Crystal & Space group & System & Theory & Longest distance from Re to its first shell of neighbours [Å] & Strain normal to the (010) plane [%] \\
\hline
orthorhombic Mo₃ReS₈ & Pmm2 & -1.6% biaxial strain in the (010) plane & r²SCAN+D3(BJ) & 2.397 & 0.835 \\